Calculated properties

- RbI (F-43m): GGA-PBEsol G<sub>Hill</sub> 0.56 GPa, VRH Young's modulus 1.63 GPa, energy relative to the rock-salt phase 114.7 meV/atom, ν<sub>H</sub> 0.461 [lab value: RbI (Fm-3m): Young's modulus = 13 GPa (polycrystal, 298 K); RbI (NaCl structure, Fm-3m): shear modulus = 5.03 GPa (polycrystal, 298 K, Voigt-Reuss-Hill average of single-crystal constants, from single-crystal elastic constants); RbI (rock salt, Fm-3m): Poisson's ratio = 0.303 (298 K, Hill average of measured single-crystal constants, ultrasonic pulse)]
- titanium monosilicide (P4/mmm, #123), in the TiAl lattice: HSE12+SOC density of states within about 0.2 eV of the Fermi energy 0.379 states/eV per atom
- N3 Ta2 V1 (Amm2, #38): GGA-PBEsol θ<sub>D</sub> from the mean sound velocity 683.2 K
- ordered Cs<sub>1.5</sub>Li<sub>1.5</sub>Sb (R-3m, #166): SCAN+rVV10 m<sub>h</sub>* (harmonic average over directions) 1.391 m₀